a-InGaZnO$_4$ (cooling rate 270 K/ps), Zn atom (bonded to 4 O; to 5 O without the defect; 2.58 Å from the defect) at interstitial H (charge -1; as a hydroxyl; nearest metals Zn at 2.5 Å, Ga at 2.6 Å, Zn at 2.6 Å, Ga at 2.8 Å and In at 2.8 Å) / DFT-r2SCAN (remark: such values missed their lab check; a learned potential made the glass; it may ionize in a larger cell; metals trap two of the electrons, and in HSE06 such forms are almost never as stable as charge +1) / ⁶⁷Zn quadrupolar coupling constant C_Q: 19.6 MHz / EFG asymmetry parameter η: 0.24